Formula	Space group	System	Method	Remark	Result	measured
Sc₂InAlN₄	#160	+1.5% biaxial strain in the (0001) plane	PBEsol	-	atomic volume 11.1 Å³/atom	-
NbZrGe₂O₈	#115	at 1.5 GPa	SevenNet-l3i5 (machine-learned potential)	-	atomic volume 11.0 Å³/atom	-
L12 Pt₃Al	-	+1.6% biaxial strain in the (001) plane, other dimensions held	r2SCAN+rVV10	-	density of states N(E) averaged over approximately EF ± 0.2 eV 0.683 states/eV per atom; average band velocity magnitude at EF 3.868 10⁵ m/s	-
P	-	sheet, +1.6% biaxial strain in its plane	SevenNet-l3i5 (machine-learned potential)	without LO-TO splitting	ω_max(Γ) 422 cm^-1	-
silicon(IV) oxide (SiO₂)	#12	-	HSE06@PBE	-	theoretical band gap 7.26 eV	SiO2 (hexagonal, P3121): band gap = 8.9 eV (direct)
cubic K2TeCl6	Fm-3m	-	PBE	-	electron band mass 0.62 m_0	-
CoPdNi	#156	-	PBE	-	atomic volume 12.6 Å³/atom	-
CdRuP2	R3m	-	PBE	-	atomic volume 21.1 Å³/atom	-
Pb₂ScVO₆	#38	on the lattice of Pb2ScNbO6	LDA+U	-	hole effective mass (harmonic mean over directions) 0.579 m_0	-
MgSn₅O₆	#99	+3% biaxial strain in the (001) plane	rev-vdW-DF2	-	atomic volume 18.3 Å³/atom	-
CdInGaO4	Imma	-2.25% biaxial strain in the (100) plane	HSE06@PBE	-	theoretical lowest direct bandgap 2.497 eV	-
MgZnTe₂	#160	-1.5% uniaxial strain along [11-20]	PBEsol	-	atomic volume 30.4 Å³/atom	-
zirconium diarsenide (ZrAs₂)	#62	+4.5% shear strain between [100] and [010]	r2SCAN	-	avg. NN distance rNN 2.678 Å; min. Zr–1NN distance 2.756 Å; maximum distance from Zr to its first-shell neighbors 2.977 Å	-
Bi₃Sb	#8	-	optB88-vdW	doubtful	density of states N(E) averaged over approximately EF ± 0.2 eV 0.087 states/eV per atom	-
Sn2BiTaO6	Pmm2	-	PBE	-	theoretical band gap 1.54 eV	-
MgLa₂TiO₆	#123	-	HSE06	-	theoretical band gap 3.37 eV	-